Simulation summary

crystal & case & theory & remark & result \\
\hline
gaseous Nb(NtBu)(OH) & name: (tert-butylimido)(hydroxo)niobium & G0W0@ωB97X-D3(BJ)//ωB97X-D3(BJ) & not checked against measurements; a ground state's spin is unsure & ionization energy of occupied level 13, counted from the highest, degenerate levels grouped 15.0 eV; ionization energy of occupied level 14, counted from the highest, degenerate levels grouped 16.4 eV; ionization energy of occupied level 15, counted from the highest, degenerate levels grouped 17.4 eV; ionization energy of occupied level 16, counted from the highest, degenerate levels grouped 22.1 eV; ionization energy of occupied level 17, counted from the highest, degenerate levels grouped 22.3 eV; ionization energy of occupied level 18, counted from the highest, degenerate levels grouped 26.3 eV \\
hydroxylated α-Al2O3(1-102), with 4.1 terminal OH and 4.1 bridging OH per nm² & etch step HCl(g) → Cl (on 1 Al) + H (on 1 OH) (HCl splitting its H-Cl bond, starting over Al and O), 1.22 nm² cell & r²SCAN+rVV10 & charges from the smooth valence density & combined Bader charge of the atoms originally in the gas phase, with the products still adsorbed -0.12 e \\
chlorine-covered α-cristobalite SiO$_2$(101) at 4.9 Cl atoms/nm² & etch step (*O)3SiCl + HF(g) + HF(g) → (*O)2SiClF + *OH + HF(g) (HF breaking the Si-O back bond, with a second HF as the proton's relay), A$_{cell}$ = 1.63 nm² & transition-state theory on HSE06-D3(BJ)//r²SCAN+rVV10 with a ωB97M-V cluster correction & r2SCAN+rVV10 missed its lab check on barriers; the products lie above the transition state; this method's largest rise lies between other states & log base 10 of the per-second reaction rate constant of the adsorbed species at 25 °C -5.1; log base 10 of the per-second reaction rate constant of the adsorbed species at 250 °C 2.0; log base 10 of the per-second reaction rate constant of the adsorbed species at 600 °C 5.8 \\
clean (111) surface of iridium & O atom (bonded to 3 Ir of the surface) of the adsorbed product of the step OH* → O* + H* (earlier: OH is adsorbed alone), surface coverage 0.98 nm⁻² & PBEsol ΔSCF on r²SCAN+rVV10 geometries & the product may have lower forms & BE(O 1s) relative to the Fermi edge with single-line experimental calibration 530.49 eV \\
the gas-phase ligand exchange Si(CH2CH3)(CH3)3 + Zn(C2H5)2 → Si(CH2CH3)2(CH3)2 + Zn(C2H5)(CH3) & - & transition-state theory with Eckart tunneling on ωB97M-V//ωB97X-D3(BJ) & not checked against measurements & log10 of the ratio of reaction rate to collision rate at 100 °C in the high-pressure limit -36.3; log10 of the ratio of reaction rate to collision rate at 200 °C in the high-pressure limit -30.2; log10 of the ratio of reaction rate to collision rate at 300 °C in the high-pressure limit -26.2; log10 of the ratio of reaction rate to collision rate at 400 °C in the high-pressure limit -23.4 \\
unpassivated (0001) face of hexagonal La$_2$O$_3$ & ordered monolayer of the sulfonic acid C4H10O3S (R-SO3H → RSO3* + H*, R = butyl, H* on a surface anion) & BEEF-vdW on rev-vdW-DF2 geometries & this kind of calculation missed its lab check; at one density or more, includes a rearrangement of the surface & surface coverage that minimizes the energy per molecule (out of 2.99, 3.74 and 4.99) 3.74 molecules/nm² \\
amorphous In-Ga oxide (In:Ga = 1:2) & O atom (neighbours Ga at 1.88 Å (which has 5 O), Ga at 2.08 Å (5 O), In at 2.17 Å (5 O), In at 2.34 Å (5 O); 1.56 Å from the defect) at an O vacancy (charge +2; the missing O was bonded to 2 In and 1 Ga; nearest metals Ga at 2.0 Å, In at 2.1 Å, In at 2.5 Å, In at 3.0 Å and In at 3.2 Å) & HSE06 on r²SCAN geometries & such values missed their lab check; a learned potential made the glass & ¹⁷O quadrupole coupling constant (C_Q) 1.76 MHz; EFG asymmetry parameter η 0.07 \\
a-InGaZnO (In:Ga:Zn = 2:3:1) & In atom (bonded to 5 O; to 6 O without the defect; 2.50 Å from the defect) at an O vacancy holding one H (charge +1; as H on metal; the missing O was bonded to 2 In and 2 Ga; nearest metals In at 2.1 Å, Ga at 2.2 Å, Ga at 2.4 Å, In at 2.5 Å and Zn at 2.9 Å) & r2SCAN & such values missed their lab check, which had only other elements; a learned potential made the glass & ¹¹⁵In NQCC (C_Q) -256 MHz; EFG asymmetry parameter η 0.64 \\
amorphous HfO$_2$ surface with F at an areal density of 6.7 atoms/nm² & F atom (bonded to 2 Hf of the surface) of reacted XeF2 (split into Xe (with no bond to the surface) and 2 × F (on Hf)), surface coverage 0.84 nm⁻² & r²SCAN+rVV10 & one small patch, and a learned potential made the glass; the surface is metastable, as it has a lower form; other products may be lower & shortest adsorbate–surface F–Hf distance 2.08 Å; d$_{max}$(F–Hf) to the surface 2.23 Å; z coordinate relative to the highest non-hydrogen atom of the slab without adsorbate -2.4 Å \\
H interstitial in 4:1:1 (In:Sn:Zn) amorphous In-Sn-Zn oxide & mean of O bonded to 1 In and 2 Sn & r2SCAN & a learned potential made the glass; not checked against measurements & energy relative to the average O site, charge +1 0.11 eV \\
RhH(CO)$_4$* dissociation to Rh(CO)$_4$* + H* on CO/Rh(111) with 7.9 CO species/nm² & slab cell with a surface area of 1.01 nm² & harmonic transition-state theory on r²SCAN+rVV10//rev-vdW-DF2 & the same calculation in rev-vdW-DF2 missed its lab check on clean surfaces' barriers; a bond is so stretched that an adsorbate may be little more than its pieces; a ligand is bound by another atom than usual; a pose with a barely broken bond is lower; an adsorbed state may be short-lived; only an estimate, as no saddle converged; the slab's lower magnetic state isn't used; may be too fast, as any rise to the separated fragments isn't counted & log10 k$_f$(200 °C) in s⁻¹ 12.9; log10 k$_f$(300 °C) in s⁻¹ 13.1; log10 k$_f$(400 °C) in s⁻¹ 13.1 \\
CO-precovered (11.2 nm⁻²), Al-terminated RuAl(100) with adsorbed Al(CH$_3$)$_2$ & slab cell with a surface area of 1.07 nm² & RPBE//rev-vdW-DF2 & the same calculation in rev-vdW-DF2 missed its lab check on clean surfaces; the layer rearranges into a higher form than its reference, and a lower one may exist; an adsorbed state may be short-lived; it binds differently on the clean surface & change in E$_{ads}$ with respect to the pristine surface (positive = less strongly bound) 2.64 eV \\
amorphous InZnO_x (In/Zn = 5/1) & 60 In atoms, quenched, defect-free, sample ID 3 & r2SCAN & such values missed their lab check, which had only other elements; a learned potential made the glass & avg. ¹¹⁵In QCC magnitude (C_Q, all sites) 210 MHz; average absolute ¹¹⁵In NQCC (C_Q) across the 28 sites bonded to 5 O atoms 213 MHz; average absolute ¹¹⁵In NQCC (C_Q) across the 30 sites bonded to 6 O atoms 203 MHz \\
hydroxylated bixbyite Y2O3(111), with 3.1 bridging OH per nm² & reaction OH* + N2H4 → NHNH2* + H2O (surface group's replacement), 1.94 nm² cell & r²SCAN+rVV10 & - & net change over the step in the simulation cell's out-of-plane dipole (positive outwards, initial surface to final surface, any gas-phase product removed) 0.13 e Å \\
Al(CH3) adsorbed on Al-terminated Al3Ta(110) precovered with 17.2 Al per nm² & 1.4 nm² cell & r²SCAN+rVV10//rev-vdW-DF2 & the same calculation in rev-vdW-DF2 missed its lab check on clean surfaces & formation energy, ΔE$_{form}$, using solid Al, CH$_4$ gas and H$_2$ gas as references 0.45 eV; change in E$_{ads}$ with respect to the pristine surface (positive = less strongly bound) -0.23 eV \\
4H-SiC(000-1)–H (one H per topmost C) after Cl substitution at 1.0 sites per nm² & reaction H(surface) + 1/2 Cl2(g) → Cl(surface) + 1/2 H2(g), 0.98 nm² slab cell & r²SCAN+rVV10 & this method missed its lab check on metals; on the hexagonally stacked one of this polytype's two terraces & mean reaction energy between zero coverage and this coverage -0.28 eV \\